Simulation summary

LDA predicts that the perovskite phase of CaZrO₃ ((001) film at +3% biaxial strain, space group Cc, pseudocubic axes a ≤ b, single domain at 0 K and fixed strain) (remark: not checked against measurements) has a permittivity between fields of ±1 MV/cm (normal to the film) of 19.6, a polarization induced by 1 MV/cm (normal to the film, in the stiffer sense) of 1.64 μC/cm² and an energy density stored at 1 MV/cm (normal to the film, in the stiffer sense) of 0.82 J/cm³.

LDA gives Ruddlesden-Popper Sr5Ti4O13 ((001) film at -0.5% biaxial strain, space group Ccce, the ideal Ruddlesden-Popper cell's axes a ≤ b, single domain at 0 K and fixed strain) (remark: the same calculation in r2SCAN+rVV10 missed its lab check) a permittivity between fields of ±1 MV/cm (normal to the film) of 47.3, a polarization induced by 1 MV/cm (normal to the film) of 4.10 μC/cm² and an energy density stored at 1 MV/cm (normal to the film) of 2.04 J/cm³.

GGA-PBEsol gives scandium- and vanadium-doped TiO₂ anatase (1 Sc and 1 V in place of titanium in 16 formula units) (lowest arrangement found, stress-free, space group P1, the ideal anatase cell's axes a ≤ b, single domain at 0 K and fixed strain) (remark: the same calculation in r2SCAN+rVV10 missed its lab check; the cell is polar, so this may be a frozen ferroelectric's response) a permittivity between fields of ±1 MV/cm (along a) of 63.9, a polarization induced by 1 MV/cm (along a, in the stiffer sense) of 5.55 μC/cm², an energy density stored at 1 MV/cm (along a, in the stiffer sense) of 2.69 J/cm³, a polarization induced by 1 MV/cm (along a, in the softer sense) of 5.58 μC/cm² and an energy density stored at 1 MV/cm (along a, in the softer sense) of 2.69 J/cm³.

GGA-PBEsol predicts that a perovskite (BaTiO₃)_8 cell with Y occupying 1 and Ta occupying 1 of the Ti positions (lowest arrangement found, stress-free, space group Cm, pseudocubic axes a ≤ b ≤ c, single domain at 0 K and fixed strain) (remark: the same calculation in r2SCAN+rVV10 missed its lab check; the cell is polar, so this may be a frozen ferroelectric's response) has a permittivity between fields of ±1 MV/cm (along b) of 77.2, a polarization induced by 1 MV/cm (along b, in the stiffer sense) of 4.60 μC/cm², an energy density stored at 1 MV/cm (along b, in the stiffer sense) of 2.11 J/cm³, a polarization induced by 1 MV/cm (along b, in the softer sense) of 8.90 μC/cm² and an energy density stored at 1 MV/cm (along b, in the softer sense) of 4.49 J/cm³.

r2SCAN+rVV10 with PBEsol's Born charges and ε∞ predicts that a rutile cell of 8 TiO₂ formula units with 2 Ti replaced with La and 2 Li inserted interstitially (lowest arrangement found, stress-free, space group Ima2, the ideal rutile cell's axes a ≤ b, single domain at 0 K and fixed strain) (remark: this method missed its lab check; the cell is polar, so this may be a frozen ferroelectric's response; undoped rutile TiO2 comes out much too soft) has a permittivity between fields of ±1 MV/cm (along b) of 34.7, a polarization induced by 1 MV/cm (along b) of 2.99 μC/cm² and an energy density stored at 1 MV/cm (along b) of 1.49 J/cm³.

LDA gives Pb-doped rutile TiO₂ with 1 Pb replacing Ti and 1 O vacancy per 16 formula units (lowest arrangement found, stress-free, space group Cm, the ideal rutile cell's axes a ≤ b, single domain at 0 K and fixed strain) (remark: the same calculation in r2SCAN+rVV10 missed its lab check; the rutile cell is partly reconstructed; the rutile cell can't hold a distortion that may lower it; the cell is polar, so this may be a frozen ferroelectric's response; undoped rutile TiO2 comes out much too soft) a permittivity between fields of ±1 MV/cm (along c) of 193, a polarization induced by 1 MV/cm (along c, in the stiffer sense) of 14.33 μC/cm², an energy density stored at 1 MV/cm (along c, in the stiffer sense) of 6.36 J/cm³, a polarization induced by 1 MV/cm (along c, in the softer sense) of 19.75 μC/cm² and an energy density stored at 1 MV/cm (along c, in the softer sense) of 8.72 J/cm³.

LDA predicts that La-doped rutile TiO₂ with 2 La replacing Ti and 1 O vacancy per 8 formula units (lowest arrangement found, (110) film at +2% biaxial strain, space group P1, the ideal rutile cell's axes a ≤ b, single domain at 0 K and fixed strain) (remark: the same calculation in r2SCAN+rVV10 missed its lab check; the rutile cell is partly reconstructed; for one orientation of the dopants; undoped rutile TiO2 comes out much too soft) has a permittivity between fields of ±1 MV/cm (normal to the film) of 13.5, a polarization induced by 1 MV/cm (normal to the film) of 1.11 μC/cm² and an energy density stored at 1 MV/cm (normal to the film) of 0.55 J/cm³.

LDA gives Ba-substituted perovskite SrTiO₃ (4 Ba on Sr sites per 8 formula units) (one quasi-random cell, (001) film at 0% biaxial strain, space group Cc, pseudocubic axes a ≤ b, single domain at 0 K and fixed strain) (remark: the same calculation in r2SCAN+rVV10 missed its lab check; for one orientation of the dopants; seems to include a switch that may be irreversible; the cell is polar, so this may be a frozen ferroelectric's response; omits the quantum motion that keeps real SrTiO3 non-polar) a permittivity between fields of ±1 MV/cm (normal to the film) of 256, a polarization induced by 1 MV/cm (normal to the film, in the stiffer sense) of 10.11 μC/cm² and an energy density stored at 1 MV/cm (normal to the film, in the stiffer sense) of 4.13 J/cm³.

GGA-PBEsol predicts that Ta/N co-doped CaTiO₃ perovskite (1 Ta replacing Ti and 1 N replacing O per 8 f.u.) (lowest arrangement found, stress-free, space group P1, pseudocubic axes a ≤ b ≤ c, single domain at 0 K and fixed strain) (remark: the same calculation in r2SCAN+rVV10 missed its lab check; functionals disagree on how polar it is; seems to include a switch that may be irreversible; the cell is polar, so this may be a frozen ferroelectric's response; r2SCAN+rVV10 overestimates undoped CaTiO3's permittivity) has a permittivity between fields of ±1 MV/cm (along b) of 169, a polarization induced by 1 MV/cm (along b, in the stiffer sense) of 12.31 μC/cm², an energy density stored at 1 MV/cm (along b, in the stiffer sense) of 5.01 J/cm³, a polarization induced by 1 MV/cm (along b, in the softer sense) of 17.47 μC/cm² and an energy density stored at 1 MV/cm (along b, in the softer sense) of 4.05 J/cm³.

r2SCAN+rVV10 with PBEsol's Born charges and ε∞ gives perovskite CaTiO3 ((001) film at -1% biaxial strain, space group Pm, pseudocubic axes a ≤ b, single domain at 0 K and fixed strain) (remark: this method missed its lab check; functionals disagree on whether it's polar; seems to include a switch that may be irreversible; the cell is polar, so this may be a frozen ferroelectric's response; r2SCAN+rVV10 overestimates undoped CaTiO3's permittivity) a permittivity between fields of ±1 MV/cm (normal to the film) of 237, a polarization induced by 1 MV/cm (normal to the film, in the stiffer sense) of 10.13 μC/cm² and an energy density stored at 1 MV/cm (normal to the film, in the stiffer sense) of 4.05 J/cm³.

LDA gives a periodic (001) heterostructure of rutile-structured TiO₂ and SiO₂ (2 and 2 cation planes in turn, stress-free, space group P-421m, the ideal rutile cell's axes a ≤ b, single domain at 0 K and fixed strain) (remark: the same calculation in r2SCAN+rVV10 missed its lab check; functionals disagree on whether it's polar; undoped rutile TiO2 comes out much too soft) a permittivity between fields of ±1 MV/cm (normal to the layers) of 26.2, a polarization induced by 1 MV/cm (normal to the layers) of 2.23 μC/cm² and an energy density stored at 1 MV/cm (normal to the layers) of 1.11 J/cm³.

GGA-PBEsol predicts that rutile-phase TiO₂ ((001) film strained 50% of the way to the lattice of IrO2, space group P42/mnm, the ideal rutile cell's axes a ≤ b, single domain at 0 K and fixed strain) (remark: the same calculation in r2SCAN+rVV10 missed its lab check; undoped rutile TiO2 comes out much too soft) has a permittivity between fields of ±1 MV/cm (normal to the film) of 343, a polarization induced by 1 MV/cm (normal to the film) of 30.30 μC/cm² and an energy density stored at 1 MV/cm (normal to the film) of 11.97 J/cm³.

r2SCAN+rVV10 with PBEsol's Born charges and ε∞ gives anatase TiO2 ((100) film at 0% biaxial strain, space group I41/amd, the ideal anatase cell's axes, single domain at 0 K and fixed strain) (remark: this method missed its lab check) a permittivity between fields of ±1 MV/cm (normal to the film) of 57.4, a polarization induced by 1 MV/cm (normal to the film) of 4.99 μC/cm² and an energy density stored at 1 MV/cm (normal to the film) of 2.48 J/cm³.

LDA predicts that an anatase TiO₂ supercell of 8 formula units with 2 Ti replaced by Pb and 2 O vacancies (lowest arrangement found, stress-free, space group P-1, the ideal anatase cell's axes a ≤ b, single domain at 0 K and fixed strain) (remark: the same calculation in r2SCAN+rVV10 missed its lab check; the anatase cell is probably only metastable) has a permittivity between fields of ±1 MV/cm (along c) of 21.2, a polarization induced by 1 MV/cm (along c) of 1.79 μC/cm² and an energy density stored at 1 MV/cm (along c) of 0.90 J/cm³.

r2SCAN+rVV10 with PBEsol's Born charges and ε∞ predicts that a (100) superlattice of rutile TiO2 and GeO2 (1 and 1 cation planes in turn, stress-free, space group Cmmm, the ideal rutile cell's axes, single domain at 0 K and fixed strain) (remark: this method missed its lab check; undoped rutile TiO2 comes out much too soft) has a permittivity between fields of ±1 MV/cm (normal to the layers) of 28.4, a polarization induced by 1 MV/cm (normal to the layers) of 2.43 μC/cm² and an energy density stored at 1 MV/cm (normal to the layers) of 1.21 J/cm³.

r2SCAN+rVV10 with PBEsol's Born charges and ε∞ gives rutile-structured TiO₂ with Ti-site co-substitution of 2 Ga and 1 Mo per 8-f.u. supercell (lowest arrangement found, stress-free, space group Imm2, the ideal rutile cell's axes a ≤ b, single domain at 0 K and fixed strain) (remark: this method missed its lab check; the cell is polar, so this may be a frozen ferroelectric's response; undoped rutile TiO2 comes out much too soft) a permittivity between fields of ±1 MV/cm (along b) of 75.5, a polarization induced by 1 MV/cm (along b, in the stiffer sense) of 6.52 μC/cm², an energy density stored at 1 MV/cm (along b, in the stiffer sense) of 3.12 J/cm³, a polarization induced by 1 MV/cm (along b, in the softer sense) of 6.67 μC/cm² and an energy density stored at 1 MV/cm (along b, in the softer sense) of 3.22 J/cm³.